First-principles data

compound, space group, system, method, optical reflectivity at a wavelength of 589 nm [%], 589 nm refractive index, imaginary part of the refractive index at 589 nm, 193 nm refractive index, imaginary part of the refractive index at 193 nm
Cs₂MgIBr₃, Immm, at 1.5 GPa, SCAN0, 7.255, 1.737, 0.000, 2.111, 0.101